formula & symmetry & system & theory & remark & result \\
\hline
amorphous InGaZnO$_{4}$ & - & In atom (with a share of the trapped electrons; neighbours O at 2.18, 2.24 and 2.40 Å; nearest metal Ga at 2.77 Å; 2.56 Å from the defect) at an O vacancy holding one H (charge -1; as H on metal; the missing O was bonded to 1 In, 1 Ga and 1 Zn; nearest metals Ga at 1.8 Å, Zn at 2.1 Å, In at 2.6 Å, Zn at 2.7 Å and Zn at 3.3 Å) & r2SCAN ΔSCF & not checked against measurements; a learned potential made the glass; it may ionize in a larger cell; metals trap two of the electrons, and in HSE06 such forms are almost never as stable as charge +1; includes a lasting rearrangement of the glass; without the cell's charged background, about 0.2 eV higher per unit of positive charge & In 3d core-level binding energy shift relative to the In average in the defect-free film -0.25 eV \\
Al$_{3}$Sc (scandium trialuminide) & Pm-3m & substitutional Hf on the Al sublattice at an anti-phase boundary on (111), one half-crystal displaced by 1/2[1-10] relative to the other & r²SCAN & not checked against measurements & ΔE$_{seg}$ (site adjacent to the fault plane, nearest position, negative = segregation favored) -0.370 eV; ΔE$_{seg}$ (most favorable site near the fault, negative = segregation favored) -1.670 eV; Δγ per 1% of sites (dilute random solution estimate) -28.7 mJ/m² \\
P21/c monoclinic phase of ZrO$_{2}$ with Ba dopants at 3.12% of cation sites and charge-neutralizing O vacancies at 1.56% of sites & - & +2% biaxial strain relative to the polar phase's (111) plane, lowest-energy orientation for this phase, one Zr$_{31}$BaO$_{63}$ SQS cell & r2SCAN+rVV10 & not checked against measurements & average low-frequency dielectric constant at constant strain 21.4; out-of-plane static permittivity at fixed strain, long axis about 55° and twofold axis about 55° from the film normal, with the normal inside the obtuse monoclinic angle 22.6; average high-frequency dielectric constant ε$_{∞}$ 5.00; lowest principal low-frequency permittivity at constant strain, electronic plus ionic 18.3; intermediate principal static dielectric constant at constant strain 22.6; maximum principal static dielectric constant, strain-clamped 23.3 \\
a-SiO$_{2}$ slab with 4.1 surface OH per nm² & - & reaction O-H* + AlMe2(OiPr) → O-AlMe(OiPr)* + CH4 (AlMe2(OiPr) = isopropoxodimethylaluminium) at a full inhibitor layer of (dimethylamino)trimethylsilane (bound by SiMe3(NMe2) + H* → SiC3H9* + C2H7N; 2.8 per nm²), less one molecule per cell,, 1.45 nm² of surface per supercell & r2SCAN+rVV10 & an unconfirmed saddle; one patch of a glass that a learned potential made; the slab has a lower form & Bader charge of the reacting O atom at the transition state -1.58 e; Bader charge of the reacting H atom at the transition state 0.54 e; Bader charge of the reacting Al atom at the transition state 2.48 e; Bader charge of the reacting C atom at the transition state -0.69 e \\
C & Fd-3m & Zr on C's site, neutral, 1e20 defects/cm³ & HSE06 (partly with r2SCAN force constants) + T-matrix and Boltzmann transport & the same calculation in r2SCAN missed its lab check; from a small supercell, whose images affect the defect strongly & average phonon-defect relaxation rate 1/τ at 4 THz, force-constant change only 0.46 ns⁻¹; average phonon-defect relaxation rate 1/τ at 6 THz, force-constant change only 2.5 ns⁻¹; average phonon-defect relaxation rate 1/τ at 8 THz, force-constant change only 9.1 ns⁻¹; average phonon-defect relaxation rate 1/τ at 12 THz, force-constant change only 130 ns⁻¹; average phonon-defect relaxation rate 1/τ at 16 THz, force-constant change only 200 ns⁻¹; average phonon-defect relaxation rate 1/τ at 24 THz, force-constant change only 140 ns⁻¹ \\
non-polar orthorhombic (Pbcn) HfO2 with W on 12.5% of the cation sites and compensating vacancies on 6.25% of the cation sites & - & stress-free, one quasi-random Hf26W4O64 cell & GGA-PBEsol & not checked against measurements & shortest pseudocubic lattice parameter 4.864 Å; intermediate pseudocubic lattice constant 5.194 Å; longest edge of the pseudocubic cell 5.725 Å \\
Ge-H scission by OH⁻ (aq., Ge(SiH$_{3}$)$_{2}$F-H cluster for SiGe) & - & with 3 extra explicit water molecules and 1 M etchant, via an associative route & PBE0-D3(BJ)/SMD//B3LYP-D4 & this method missed its lab check & Gibbs free energy of association of the separated reactants into the reactant complex at 25 °C 32.5 kJ mol⁻¹; free energy ΔG of the reaction intermediate referenced to infinitely separated reactants (adduct, 25 °C) -2.0 kJ mol⁻¹; free energy of the second transition state (Ge–H bond breaking with 2 hydrogen transfers) with respect to the isolated reactants at 25 °C 86.4 kJ mol⁻¹; G$_{rel}$ of the product complex (25 °C, reference: infinitely separated reactants) -6.4 kJ mol⁻¹ \\
corundum (aluminum oxide) & - & Zr$_\text{Al}$, q = 0, S = 1/2, approximately C1 symmetry & PBEsol on HSE06 geometries & - & integrated spin density summed over all Al sites 0.05 electrons; integrated spin density summed over all O sites 0.29 electrons; integrated spin density summed over all Zr sites 0.66 electrons \\
isolated neutral B–Kr diatomic system & - & minimum-energy electronic state among those found & scalar-relativistic r2SCAN & - & energy gap between the two lowest electronic configurations found at 1 Å 0.80 eV; energy gap between the two lowest electronic configurations found at 1.1 Å 0.67 eV; energy gap between the two lowest electronic configurations found at 1.2 Å 0.49 eV; energy gap between the two lowest electronic configurations found at 1.3 Å 0.35 eV; energy gap between the two lowest electronic configurations found at 1.4 Å 0.30 eV; energy gap between the two lowest electronic configurations found at 1.5 Å 0.33 eV \\
Co (cobalt) & P6$_{3}$/mmc & O atoms dispersed at random in the lattice interstices, 6.2 per 100 host sites, ferromagnetic initial configuration, static lattice, directionally averaged, two-current model & PBEsol + Kubo-Greenwood & not checked against measurements; spin mixing could raise it & residual resistivity ρ$_{0}$ 66.3 uOhm cm; concentration-normalised residual resistivity of the defects 11 μΩ cm per % of sites \\
gaseous AsH(SiH3) & - & name: hydrido(silyl)arsenic & ωB97M-V//ωB97X-D3(BJ) & not checked against measurements & vertical ionization potential 8.96 eV; ionization energy (adiabatic, cation rearranged) 8.04 eV; EA_vert 1.57 eV; adiabatic electron affinity EA_ad 1.72 eV; E(neutral) − E(anion) at the anion's equilibrium geometry 1.83 eV \\
gas-phase dissociative electron attachment e⁻ + AlPhCl → AlPh⁻ + Cl & - & - & CCSD(T)//ωB97X-D3(BJ) & not checked against measurements & E$_{th}$ (thermochemical, 0 K) 3.27 eV \\
the gas-phase reaction TiBr3 → TiBr2 + Br & - & - & ωB97M(2)//PBE0-D3(BJ) & - & bond dissociation enthalpy (BDE) at 298 K 366.2 kJ mol⁻¹ \\
SrTiO$_{3}$ perovskite & - & epitaxial (001) film, -0.5% in-plane biaxial strain, I4cm symmetry, axes a$_{pc}$ ≤ b$_{pc}$ & PBEsol on r2SCAN+rVV10 geometries & not checked against measurements & mean Born effective charge Z*$_{aa}$ of O -3.26 e; average Born effective charge of O along the b axis -3.26 e; mean Born effective charge Z*$_{cc}$ of O -3.18 e \\
Os$_{2}$LaSi$_{2}$ & I4/mmm & geometry optimized at the r²SCAN level & PBEsol + Boltzmann transport with a constant mean free path & not checked against measurements & orbital MR (B ⊥ I, Bλ = 100 T nm, three-axis average) 1.0 %; orbital MR (B ⊥ I, Bλ = 1000 T nm, three-axis average) 25 %; longitudinal orbital MR (three-axis average, field × mean free path = 100 T nm) 0.39 %; longitudinal orbital MR (three-axis average, field × mean free path = 1000 T nm) 5.3 % \\
amorphous In-Ga-Zn-O (In:Ga:Zn = 2:2:1) & - & Zn atom (bonded to 4 O at 1.92 to 2.01 Å), defect-free, melt-quenched sample 7 & LAK on r2SCAN geometries & such values missed their lab check; a learned potential made the glass; the sign means little, as η is near 1 & ⁶⁷Zn quadrupolar coupling constant C_Q -20.0 MHz \\
gas-phase dissociative ionization e⁻ + SnH2(OMe)2 → SnH2(OMe)⁺ + OCH3 + 2 e⁻ & - & - & CCSD(T)//ωB97X-D3(BJ) & not checked against measurements & E$_{th}$ (thermochemical, 0 K) 10.76 eV \\
the 180° domain wall on (10-10) in R3c LiNbO3 & - & the X wall, at -1% biaxial strain across the polar axis & LDA on r2SCAN+rVV10 geometries & not checked against measurements; the cell's two walls differ & E$_{DW}$ 143.9 mJ/m²; areal energy barrier for rigid domain-wall motion by one step 25.4 mJ/m² \\
isolated Cu atom on Rh(111) precovered with 1/4 monolayer of Cl & - & - & GGA-PBEsol & not checked against measurements; the adatom is metastable, as it's lower once it enters or rearranges the surface; it may sink or react before it hops; the added element's arrangement is assumed & E$_{d}$ (hopping, easiest direction) 0.397 eV \\
removal of one neutral bromine atom from SiF$_{3}$Br⁺ in vacuum to leave SiF$_{3}$⁺ & - & - & ωB97M-V//ωB97X-D3(BJ) & not checked against measurements & dissociation energy (T = 0 K) 1.79 eV \\
β-silicon nitride & P6$_{3}$/m & Fe$_\text{i}$, charge 0, spin 1, about S6 symmetry, nucleus: N with 3 Si at 1.73 Å, 3.3 Å from the atom with the most spin, mean of 6 alike & r2SCAN on HSE06 geometries & - & ¹⁴N quadrupole coupling constant e²qQ/h -2.31 MHz; spin density integrated over the atom's Voronoi cell -0.012 electrons \\
HfO$_{2}$/SiO$_{2}$ bilayer on (001)-oriented Si$_{0.75}$Ge$_{0.25}$ epitaxially strained to the Si lattice & - & Si atom (bonded to 1 H at 1.46 Å and 3 O at 1.61 to 1.62 Å; bonded to the added H; 2.9 Å into the amorphous SiO2 from the SiO2/HfO2 interface nearest the channel's upper face) at interstitial H (charge -1; 2.2 Å into the amorphous SiO2 from the Si0.75Ge0.25/SiO2 interface at the channel's upper face) in a stack & HSE06 ΔSCF & atoms' shifts narrowly missed their lab check; one small model of the interface; the alloy is an ordered stand-in; includes a wider rearrangement of the stack; atoms move off their sites; the frozen core made Si's shifts 12% too large in test molecules & Si 2p core-level shift relative to the same atom in the defect-free structure -0.40 eV \\
an isolated pair of neutral Mn and Br atoms & - & lowest electronic state found & scalar-relativistic r2SCAN & - & energy gap between the two lowest electronic configurations found at 1.3 Å 0.70 eV; energy gap between the two lowest electronic configurations found at 1.8 Å 0.20 eV; energy gap between the two lowest electronic configurations found at 2 Å 0.36 eV \\
amorphous Ga-Zn mixed oxide with a molar Ga-to-Zn ratio of 1:5 & - & interstitial H (charge 0; as H on metal; nearest metals Zn at 1.6 Å, Zn at 1.7 Å, Zn at 2.6 Å, Zn at 2.7 Å and Ga at 3.3 Å) & r²SCAN & not checked against measurements; a learned potential made the glass; the structure isn't a minimum in HSE06; this form is never the stable one in HSE06 & square root of the second central moment of the full EPR spectrum due to In, Ga and H hyperfine interactions 5.9 mT; overall ESR hyperfine broadening from In, Ga and H nuclei (standard deviation σ, single dominant nucleus excluded) 1.1 mT; spin delocalization (participation ratio, fraction of the ~150-atom cell) 0.115 \\